Simulation summary

- Ta3WAs4 (Cc): TM density of states N(E) averaged over approximately EF ± 0.4 eV 0.410 states/eV per atom
- Au2AlGaS4 (I222): PET-MAD-S 1.6+D3(BJ) (machine-learned potential) atomic volume 21.4 Å3/atom
- V5Ru2Fe (I4/mmm), -2% uniaxial strain along [001]: GGA-PBEsol atomic volume 12.4 Å3/atom
- SrPbH2O2ClBr (P3m1): HSE06 atomic volume 19.7 Å3/atom